First-principles data

At the r2SCAN meta-GGA level, B_C at the C core of the 90° Shockley partial dislocation in SiC in F-43m (Burgers vector 1/6⟨112⟩, line along ⟨110⟩, glide plane (111), core structure: glide set, with the double-period reconstruction, one defect per 12.3 Å of line) shows a shortest bond length of B at the dislocation core in the 0 charge state of 1.63 Å, a Löwdin charge on B at the dislocation core in charge state 0 of -0.53 e, a Hirshfeld magnetic moment of B at the dislocation core in charge state 0 of 0.24 μB, a distance from the dislocation core center to the most stable site, q = 0 of 0.7 Å and a ΔV/V (Voronoi) of its most favorable site in the clean core (q = 0) of -4.4 %.